SiO₂/4H-SiC(11̄00) interface, Si atom (bonded to 3 O at 1.62 to 1.67 Å and 1 Si at 2.48 Å; 1.4 Å from the defect's centre; 4.4 Å into the amorphous SiO2 from the interface) at an O vacancy (charge 0; 5.4 Å into the amorphous SiO2 from the interface) in a stack by r2SCAN ΔSCF on HSE06 geometries (remark: atoms' shifts narrowly missed their lab check; one small model of the interface; the frozen core made Si's shifts 12% too large in test molecules; includes this model's interface dipole) => ΔEB(Si 2p) relative to the mean EB inside the 4H-SiC without the defect 1.91 eV